Computed values

compound; space group; case; method; remark; result
Ru(0001), with a quarter layer of O in hcp hollows (2×2); -; "C atom (in C5H5Ru; bonded to H, 2 C and Ru; one of 5 alike) of the adsorbed product of the step RuCp2 → Ru(C5H5)* + C5H5*, coverage 0.99 per nm²"; r²SCAN on r²SCAN+rVV10 geometries; the product may have lower forms; "Bader charge of C (ground state) -0.13 e; Bader charge of C (with the core hole, counting its charge) -1.23 e; adsorbate's gain of Bader electrons with the core hole (which overstates the charge transfer) 0.89; range of the initial-state C 1s shifts over the like atoms (highest less lowest) 0.24 eV"
amorphous InGaZnO4 of low density (5.24 g/cm³); -; "O atom (neighbours Ga at 1.82 Å (which has 4 O), Zn at 2.09 Å (5 O), In at 2.15 Å (4 O); 3.84 Å from the defect) at interstitial H (charge -1; as H on metal; nearest metals In at 1.9 Å, In at 2.1 Å, Ga at 3.1 Å, Zn at 3.3 Å and Zn at 3.5 Å)"; HSE06 on r²SCAN geometries; "such values missed their lab check; a learned potential made the glass; usually not the lowest form at this charge"; "quadrupole coupling C_Q of ¹⁷O 4.00 MHz; field-gradient asymmetry η 0.77"
2H-MoS2; -; H_{i} defect, 2H phase, experimental lattice constants, charge state +1, C_3v symmetry; DFT-PBEsol; -; bond length H-S (at the defect) 1.390 Å
gaseous TiCp(NH2)2⁻; -; triplet, anion of: diamido(cyclopentadienyl)titanium; ωB97X-D3(BJ); -; zero-point energy 3.554 eV
gas-phase dissociative electron attachment e⁻ + Sb(iPr)Cl2 → Sb(iPr)Cl⁻ + Cl; -; -; ωB97M-V//ωB97X-D3(BJ); not checked against measurements; thermochemical threshold energy at 0 K 2.00 eV
clean (110) surface of molybdenum; -; "reaction MoCl5 → MoCl4* + Cl* at a full inhibitor layer of 2,2,6,6-tetramethyl-3,5-heptanedione (enol) (bound by Hthd → C11H19O2* + ½ H2; 1.3 per nm²), less one molecule per cell,, A = 1.54 nm² per cell"; rev-vdW-DF2//r²SCAN+rVV10; "not checked against measurements; its electronic state is in doubt"; reaction energy (from the separated reactants to the adsorbed products) -7.21 eV
elementary step CHCHCO* + * → CCHCO* + H* on Ni(111); -; -; harmonic transition-state theory on rev-vdW-DF2; this method missed its lab check on barriers; "log10 of the forward rate constant in s⁻¹ (200 °C) 7.0; log10 of the forward rate constant in s⁻¹ (300 °C) 8.1; log10 of the forward rate constant in s⁻¹ (400 °C) 8.9; log10 of the backward rate constant in s⁻¹ (300 °C, per site at unit coverages) 8.1"
polar orthorhombic (Pca21) ZrO2 with 6.25% Ce on the cation sites, the dopants filling adjacent cation planes in turn, normal to the b axis; -; fully relaxed Zr30Ce2O64 supercell; DFT-PBEsol; -; "lattice constant a 5.274 Å; lattice constant b 5.077 Å; lattice constant c 5.096 Å"
O vacancy near the amorphous HfO2/amorphous InGaZn4O7 interface; -; z = 4.0 Å into a-InGaZn4O7 (z = 0 at interface 1), bonding neighbors: 1 In, 3 Zn, E_F = 0 at the a-InGaZn4O7 VBM, O2 molecules as chemical potential reference; HISS; "one site in one model; not checked against measurements"; formation energy (charge +1) 0.92 eV
pristine iridium (111) substrate; -; "C atom (in C6H18N3Si; bonded to 3 H and N; C-N 1.45 Å) of reacted SiH(NMe2)3 (split into C6H18N3Si (on Ir) and H (on Ir)), adsorbed at an areal density of 0.98/nm²"; RPBE ΔSCF on r²SCAN+rVV10 geometries; "its lab check passed, but had no case like this; other products may be lower; the hole is probably overscreened in this small cell"; core-level C 1s binding energy (from the Fermi level, calibrated to one measured line) 285.69 eV
HCN adsorbed on α-cristobalite SiO2(101) with 4.9 single silanols per nm²; -; coverage 0.61 per nm², intact; r²SCAN+rVV10; -; "shortest hydrogen bond (O-H···N, from the surface's H to the acceptor) 1.87 Å; largest change in C-H bond length on adsorption 0.012 Å; largest change in C-N bond length on adsorption -0.001 Å"
CoCp(CO)2 adsorbed on Co(0001); -; -; optB88-vdW//rev-vdW-DF2; the same calculation in rev-vdW-DF2 missed its lab check; "adsorption energy (negative if bound) -2.45 eV; formation energy (against Co(s), CH4(g), H2O(g) and H2(g)) 7.11 eV"
O interstitial in amorphous In-Ga-Zn-O (In:Ga:Zn = 1:2:1); -; where, in charge state 0, a peroxide bond joins an O lying 1.91 and 2.11 Å from two Ga atoms to an O lying 1.95 Å from Ga and 2.03 Å from Zn; HSE06 (relaxed in HSE06); "a learned potential made the glass; not checked against measurements, and a related check on crystals missed; one site in one model; includes a lasting rearrangement of the glass"; effective correlation energy U -1.07 eV
bixbyite In2O3; -; Ni_{In} defect, charge 0, spin 1/2, on the In site with 6 O at a mean 2.18 Å, about Ci symmetry, nucleus: Ni with 6 O at 1.96 to 2.18 Å, part of the defect and with the most spin; r²SCAN on HSE06 geometries; -; net spin on the atom (in its Voronoi cell) 0.947 electrons
gas-phase dissociative electron attachment e⁻ + ZrCpCl2 → ZrCpCl⁻ + Cl; -; -; PBE0-D3(BJ)//ωB97X-D3(BJ); "not checked against measurements; a ground state's spin is unsure"; thermochemical threshold energy at 0 K 4.21 eV
O2 on an initially clean (100) surface of MgO; -; intact molecule, surface coverage 0.71 nm^-2; r²SCAN+rVV10; not checked against measurements; adsorption energy (negative if bound) -0.16 eV
IrSi; Pnma; H at a vacancy trap on the Ir sublattice, 1 Ir and 1 Si around the hydrogen atom; PBEsol on rescaled r²SCAN geometries; not checked against measurements; "binding energy of interstitial H to the vacancy (positive if they attract, without zero-point energy) 0.58 eV; binding energy of interstitial H to the vacancy (positive if they attract, with zero-point energy from r2SCAN) 0.49 eV"
GaN (P63mc) with Mg on 6.25% of the Ga sites (2.7×10²¹ cm⁻³); -; periodic array of neutral dopants, at the undoped r2SCAN lattice, no spin-orbit coupling; TASK on r²SCAN geometries; not checked against measurements; "shift on doping of the lowest level into which the valence band edge splits (minority spin) -0.275 eV; spectral weight of the lowest level into which the valence band edge splits (minority spin) 16 %; shift on doping of the second-lowest level into which the valence band edge splits (minority spin) 0.178 eV; spectral weight of the second-lowest level into which the valence band edge splits (minority spin) 81 %"
stack of α-In2Se3 (fourfold side down), α-In2Se3 (fourfold side up) and α-In2Se3 (fourfold side down) (bottom to top) in AbBcA BaCcB CaAbC stacking; -; stacking sequence read from the bottom up, capital letters denote anions; DFT (LDA); "not checked against measurements; the LDA lacks long-range dispersion"; interlayer binding energy (per interface) 10.79 meV/Å²
HfO2 (polar orthorhombic Pca2₁) doped with Ca on 3.12% of the cation sublattice and charge-balanced by vacancies on 1.56% of O sites; -; stress-free, one Hf31CaO63 SQS, homogeneous ferroelectric reversal along the tetragonal-mediated path; HSE06 on r²SCAN+rVV10 geometries; not checked against measurements; switching barrier 60.1 meV per formula unit
bare Pt(111); -; bis(cyclopentadienyl)ruthenium adsorbed, 1.07 nm² cell; r²SCAN+rVV10; "crowded by its periodic images; its electronic state is in doubt; the adsorbed molecule has a nearly broken bond"; "shortest distance from the molecule's Ru to the surface's Pt 2.50 Å; shortest distance from the molecule's C to the surface's Pt 2.07 Å; elongation of the molecule's most stretched Ru-C bond on adsorption 109 %; net Bader charge of the adsorbed molecule 0.52 e"
N on O's site in amorphous In-Ga-Zn oxide (In:Ga:Zn = 10:1:1); -; at an O site originally bonded to In at 2.11 Å, In at 2.18 Å, In at 2.20 Å, In at 2.44 Å; DFT (r2SCAN); "a learned potential made the glass; not checked against measurements, and a related check on crystals missed; the RPA puts such levels lower in energy; one site in one model"; transition level below conduction band (+1/-1) -0.02 eV
antiparallel bilayer of PtS2 on H-MoTe2 in AbA CbA stacking; -; registry given bottom first, anions in caps, strained to a shared lattice constant a; DFT (LDA); not checked against measurements; calculated band gap 0.80 eV
zinc-blende BN; -; C_{B}-C_{B} associate, charge state +1, Cs symmetry; RPBE at r²SCAN's lattice; -; "bond length C-N (the shortest at the defect) 1.428 Å; mean distance from C to 3 N neighbours (for the defect's C with the longer distance to its nearest N) 1.457 Å"
H-terminated Si(001)-(2×1) under −3.0% biaxial strain; -; reaction SiCl2(g) + H* → SiHCl2* (insertion in a surface bond) at a surface Si atom, A = 2.22 nm² per surface cell; r²SCAN+rVV10; not checked against measurements; "activation barrier (from the adsorbed state) 0.50 eV; transition-state energy (relative to the separated reactants) -0.05 eV; reverse barrier 1.95 eV; overall barrier (largest rise from any state to a later one) 0.50 eV"
In-Ga-Zn oxide (amorphous, 2:3:1 metal atomic ratio); -; "O vacancy (charge +1; the missing O was bonded to 2 In and 2 Ga; nearest metals In at 2.0 Å, In at 2.4 Å, Ga at 2.4 Å, Ga at 2.7 Å and Zn at 3.1 Å)"; DFT (r2SCAN); "not checked against measurements; a learned potential made the glass; it may ionize in a larger cell; this form is never the stable one in HSE06"; "standard deviation of the whole ESR pattern from In, Ga and H hyperfine splittings 322.4 mT; standard deviation of the whole ESR pattern from In, Ga and H hyperfine splittings (without the nucleus that adds most) 53.3 mT; participation ratio of the spin (as a share of a cell of about 170 atoms) 0.062"
an O vacancy with added 2 F near the interface of amorphous Al2O3 on amorphous SiO2; -; 0.6 Å into the amorphous Al2O3 from interface 1; HISS; "one site in one model; not checked against measurements"; "binding energy (positive if bound) relative to 2 free F atoms (charge 0 before and after) 10.66 eV; binding energy (positive if bound) relative to 2 free F atoms (Fermi level at the CBM of amorphous Al2O3) 10.66 eV"
CH3C(O)CHCCH2 adsorbed on Si-terminated NiSi2(111); -; -; r²SCAN+rVV10//rev-vdW-DF2; the same calculation in rev-vdW-DF2 missed its lab check; "adsorption energy (negative if bound) -3.18 eV; formation energy (against CH4(g), H2O(g) and H2(g)) 4.93 eV"
amorphous Si3N4 with 4.3 NH2 and 4.3 NH per nm²; -; full inhibitor layer of benzotriazole (bound by benzotriazole + NH2* → C6H4N3* + NH3), 1.16 nm² cell, 3.4 molecules per nm²; optB88-vdW//r²SCAN+rVV10; "r2SCAN+rVV10 missed its lab check on layers' densities and losses; one patch of a glass that a learned potential made; the slab has a lower form"; "mean reaction energy per molecule -0.43 eV; reaction energy of putting back the most weakly held molecule -0.22 eV"
elementary step CCHCHCHCCHCHC* + * → CCHCHCHC* + CHCHC* on Rh(111); -; -; rev-vdW-DF2; not checked against measurements; reaction energy (each species adsorbed separately) 0.22 eV
elementary step CF* -> C* + F* on the W(110) surface; -; -; harmonic transition-state theory on RPBE//rev-vdW-DF2; -; "log10 of the forward rate constant in s⁻¹ (200 °C) 4.2; log10 of the forward rate constant in s⁻¹ (300 °C) 5.7; log10 of the forward rate constant in s⁻¹ (400 °C) 6.8; log10 of the backward rate constant in s⁻¹ (300 °C, per site at unit coverages) -3.5"
amorphous Al2O3 with a surface OH density of 7.2 nm⁻²; -; "F atom (bonded to Cl; one of 2 alike) of intact adsorbed ClF3, adsorbed at an areal density of 0.90/nm²"; r²SCAN on r²SCAN+rVV10 geometries; "one small patch, and a learned potential made the glass; the surface is metastable, as it has a lower form; at best metastable, as a reacted form is lower"; "Bader charge of F (ground state) -0.45 e; range of the initial-state F 1s shifts over the like atoms (highest less lowest) 0.13 eV"